Crystal	Symmetry	Case	Method	Remark	E<sub>surf</sub> [J/m2]
TiNi<sub>5</sub>	Cmmm	(010)-oriented surface, t<sub>film</sub> = 21.1 Å	SevenNet-l3i5 (machine-learned potential)	-	1.78
CoNi<sub>2</sub>Sn<sub>4</sub>	C2/m	(001)-oriented surface, t<sub>film</sub> = 10.0 Å	GAM	doubtful: it includes the strain energy of another functional's geometry	0.87